Calculated properties

HfZrO4 (space group Pc), C on O's site next to a vacancy of O, polar orthorhombic phase, Hf and Zr in alternate (001) planes, charge -1, spin 1/2, on the O site with 1 Hf and 2 Zr at a mean 2.11 Å and the O site with 2 Hf and 2 Zr at a mean 2.19 Å, about C1 symmetry, nucleus: Zr with 6 O at 2.11 to 2.23 Å, with the most spin | r2SCAN on HSE06 geometries (remark: this charge is never the stable one; the isotropic part is numerically unsure by about 3 MHz; the isotropic part lacks core polarization; in a test radical the isotropic part was over 25% off the all-electron value) | ⁹¹Zr isotropic hyperfine coupling constant: -155 MHz
baddeleyite (ZrO2), H_i-H_i, charge -1, spin 1/2, about C1 symmetry, nucleus: Zr with 7 O at 2.08 to 2.26 Å, 3.24 Å from the atom with the most spin | PBEsol on HSE06 geometries (remark: hardly checked against measurements for such a metal; this charge is never the stable one; much of the isotropic part may be the PAW potential's error; the isotropic part is numerically unsure by about 3 MHz; the orbital term is left out, and may be large; the isotropic part lacks core polarization) | ⁹¹Zr isotropic hyperfine coupling constant: 18.4 MHz
zircon (ZrSiO4), V_Si, charge -3, spin 1/2, about Cs symmetry, nucleus: Zr with 8 O at 2.06 to 2.27 Å, 2.06 Å from the atom with the most spin | r2SCAN on HSE06 geometries (remark: this charge is never the stable one; the isotropic part is numerically unsure by about 3 MHz; the isotropic part lacks core polarization; in a test radical the isotropic part was over 25% off the all-electron value) | ⁹¹Zr isotropic hyperfine coupling constant: 2.79 MHz